First-principles data

| Compound | Space group | System | Method | Remark | Result | measured |
|---|---|---|---|---|---|---|
| A-type Tb$_2$O$_3$ | - | (0001) biaxial strain, ε = +1% | DFT (r2SCAN) | - | largest spin moment on one atom 5.837 μB; energy relative to the unstrained cell 2.200 meV/atom; mean in-plane stress, positive in tension 2.730 GPa | - |
| tetragonal MoCs$_2$Br$_5$I | I4mm, #107 | keeping the Rb$_2$MoBr$_5$I lattice | mBEEF | - | largest spin moment on one atom 1.772 μB | - |
| RbCuInF6 | P312 | - | MS-B86bl | - | largest spin moment on one atom 0.779 μB | - |
| tetragonal MnCd$_3$S$_3$Se | P4/mmm, #123 | - | hybrid DFT (HSE06) | not the ground state | largest spin moment on one atom 4.585 μB | - |
| tetragonal Tl$_5$CrMg$_2$B$_2$ | P4/mbm, #127 | - | DFT-PBE | - | largest spin moment on one atom 3.860 μB | - |
| hexagonal MnI$_3$ | P6$_3$/mcm, #193 | parallel (FM) spin order | rev-vdW-DF2+SOC | - | largest spin moment on one atom 3.726 μB; largest orbital moment on one atom, in size 0.099 μB | - |
| rhombohedral Mn$_3$WTe$_8$ | R-3m, #166 | - | hybrid DFT (HSE06) | - | largest spin moment on one atom 3.931 μB | - |
| tetragonal MnRbCl$_3$ | P4/mbm, #127 | ↑↑↓ spin order | LDA+U | - | largest spin moment on one atom 4.566 μB; energy relative to the parallel start -14.76 meV per Mn atom | MnRbCl3 (phase not stated): ordered moment = 3.9 μB (for Mn, 4.2 K, from (100)+(003)+(101) magnetic lines, neutron diffraction) |
| orthorhombic VTi$_3$O$_8$ | Immm, #71 | under biaxial strain of +1.5% in the (100) plane, other dimensions fixed | hybrid DFT (HSE06) | - | largest spin moment on one atom 0.989 μB | - |
| LiFeI4 | P2/m | spins alternating (010) planes | hybrid DFT (HSE06) | - | largest spin moment on one atom 3.891 μB | - |
| cubic CrInCs$_2$Cl$_6$ | Fm-3m, #225 | keeping the Cs$_2$InCrBr$_6$ lattice | r2SCAN+rVV10 | - | largest spin moment on one atom 2.988 μB | - |
| orthorhombic V$_2$MgO$_5$ | Cmcm, #63 | - | LAK | - | largest spin moment on one atom 1.032 μB | - |